Calculated properties

- gallium nitride, native N interstitial neighboring substitutional Ge on the Ga site, total magnetic moment 2 μB for q = +2 and 1 μB for q = +1: HSE06 (remark: the pair isn't bound at some charges; the carrier changes its orbital on the way; from an extrapolated curve; such barriers missed their lab check, and real ones can be far lower) classical electron capture barrier at charge +2 from the configuration coordinate diagram 0.38 eV
- rutile TiO2 in P42/mnm, vacancy of Ti, net spin 1 μB at charge -3 and 0 μB at charge -4: DD-r2SCAN (remark: one charge is never the lowest (negative U); depends on the cell's size; the host also self-traps holes; from an extrapolated curve; such barriers missed their lab check, and real ones can be far lower) classical activation energy for hole capture at charge -4, from the CC diagram 0.20 eV, hole capture barrier from Marcus theory (initial charge state -4) 0.20 eV
- aluminum nitride, missing Al atom neighboring substitutional Si on the Al site, total magnetic moment 3 μB for q = +1 and 2 μB for q = 0: DD-r2SCAN (remark: the spin is unsure; from an extrapolated curve; such barriers missed their lab check, and real ones can be far lower) classical activation energy for hole capture at charge 0, from the CC diagram 0.48 eV
- monoclinic hafnium oxide, substitutional F on the O site neighboring substitutional Ba on the Hf site, O site in a shell of 3 Hf, mean radius 2.08 Å, charge states +1 and 0 with net moments of 0 μB and 1 μB respectively: r2SCAN (remark: one charge is never the lowest (negative U); the carrier changes its orbital on the way; the host also self-traps holes; from an extrapolated curve; such barriers missed their lab check, and real ones can be far lower) classical activation energy for hole capture at charge 0, from the CC diagram 0.64 eV, hole capture barrier from Marcus theory (initial charge state 0) 0.73 eV
- β-gallium oxide in C2/m, missing Ga atom neighboring substitutional S on the O site, 4 O around the Ga site (mean 1.84 Å) and 3 Ga around the O site (mean 1.87 Å), M = 1 μ_B for charge +2, 0 μ_B for charge +1, charge +1 in its metastable form: HSE06 (remark: it has rearranged away from the named sites; one charge is never the lowest (negative U); the same atoms are lower as another defect; the host also self-traps holes; from an extrapolated curve; such barriers missed their lab check, and real ones can be far lower) classical activation energy for hole capture at charge +1, from the CC diagram 0.48 eV
- silicon, substitutional N dopant neighboring a substitutional C dopant, total magnetic moment 1 μB for q = 0 and 0 μB for q = -1: r2SCAN (remark: such barriers missed their lab check, and real ones can be far lower) classical electron capture barrier at charge 0 from the configuration coordinate diagram 0.40 eV, Marcus activation energy for electron capture by the defect in charge state 0 0.32 eV, hole capture barrier from Marcus theory (initial charge state -1) 0.24 eV
- tetragonal strontium titanate in I4/mcm, substitutional Mn on the Ti site, total magnetic moment 3 μB for q = 0 and 4 μB for q = -1: r2SCAN (remark: depends on the cell's size; may include a distortion of the host itself; such barriers missed their lab check, and real ones can be far lower) classical activation energy for hole capture at charge -1, from the CC diagram 0.24 eV
- baddeleyite (zirconia), substitutional Be on the Zr site, total magnetic moment 0 μB for q = 0 and 1 μB for q = -1, metastable configuration at q = -1: DD-r2SCAN (remark: it has rearranged away from the named sites; the same atoms are lower as another defect; one charge is never the lowest (negative U); one vibration describes it poorly; from an extrapolated curve; such barriers missed their lab check, and real ones can be far lower) classical electron capture barrier at charge 0 from the configuration coordinate diagram 0.02 eV, Marcus activation energy for electron capture by the defect in charge state 0 0.00 eV
- ordered Hf0.5Zr0.5O2 in Pc, substitutional Ta on the Hf site, total magnetic moment 0 μB for q = +1 and 1 μB for q = 0: HSE06 (remark: from an extrapolated curve; such barriers missed their lab check, and real ones can be far lower) classical electron capture barrier at charge +1 from the configuration coordinate diagram 0.01 eV
- bixbyite In2O3 in Ia-3, Se on O's site, net spin 1 μB at charge +1 and 0 μB at charge 0: HISS (remark: one charge is never the lowest (negative U); the host also self-traps holes; from an extrapolated curve; such barriers missed their lab check, and real ones can be far lower) classical activation energy for hole capture at charge 0, from the CC diagram 0.21 eV
- rutile tin dioxide in P4_2/mnm, substitutional Al on the Sn site, total magnetic moment 1 μB for q = 0 and 0 μB for q = -1: HISS (remark: the carrier changes its orbital on the way; from an extrapolated curve; such barriers missed their lab check, and real ones can be far lower) classical activation energy for hole capture at charge -1, from the CC diagram 0.00 eV
- α-quartz silica in P3_221, missing O atom neighboring substitutional C on the Si site, total magnetic moment 0 μB for q = +2 and 1 μB for q = +1, metastable configuration at q = +1: r2SCAN (remark: one charge is never the lowest (negative U); an unsure charge correction; such barriers missed their lab check, and real ones can be far lower) classical activation energy for hole capture at charge +1, from the CC diagram 0.10 eV, hole capture barrier from Marcus theory (initial charge state +1) 0.17 eV